DFT results

compound  symmetry  system  functional  remark  substitution energy E_sub [eV]
Ga2In3As2Sb3  R3m, #160  N_As center (next to 4 In), 1/8 substitution  mBEEF  doubtful: it includes the strain energy of another functional's geometry  2.01
rock salt SnTe  -  S_Te center, 1/16 substitution  SCAN+rVV10  doubtful: it includes the strain energy of another functional's geometry  -0.28
ZrHfCTe  P-3m1, #164  Ta_Hf center, 1/8 substitution  r2SCAN meta-GGA  -  1.32
Zn4CdSeTe4  Cm, #8  Hg_Cd center, 1/5 substitution  DFT (PBEsol)  -  0.60
SnFeCu2S4  I-42m, #121  Cd_Cu center, 1/8 substitution  r2SCAN+rVV10  not the ground state; doubtful: it includes the strain energy of another functional's geometry  0.25
GaMo2C MAX phase  -  Si_C center, 1/8 substitution  DFT (PBEsol)  -  2.16
ScGe  C2/c, #15  Al_Ge center, 1/14 substitution  r2SCAN meta-GGA  -  0.73
In3Pd4  R-3, #148  Sn_In center, 1/12 substitution  DFT-LDA  doubtful: it includes the strain energy of another functional's geometry  0.02
ZnGePAs  Cc, #9  Se_P center, 1/8 substitution  PET-OMat-S (machine-learned potential)  -  0.03
Ru4LaB4  P4_2/n, #86  Ca_La center, 1/4 substitution  DFT (PBEsol)  -  1.11
Nb3N  Pnma  Hf substituting for Nb (14-fold site), 1 in 24  r2SCAN+SOC  doubtful: it includes the strain energy of another functional's geometry  -0.37
HgP2  P4_32_12, #96  Pb_P center (next to 2 P), 1/32 substitution  MS-PBEl  doubtful: it includes the strain energy of another functional's geometry  1.40
Sb2AsS2  C2/m, #12  Pd_S center (3-fold site), 1/12 substitution  rev-vdW-DF2  doubtful: it includes the strain energy of another functional's geometry  1.08
YLaMg  I4mm, #107  In_Mg center, 1/9 substitution  r2SCAN+SOC  doubtful: it includes the strain energy of another functional's geometry  -1.05
Ti8C5  R-3m  Sn substituting for Ti (3-fold site), 1 in 16  optB88-vdW  doubtful: it includes the strain energy of another functional's geometry  2.55
Si5C7  Pm, #6  Sn_Si center (site 5 of 5), 1/20 substitution  DFT (PBEsol)  -  3.34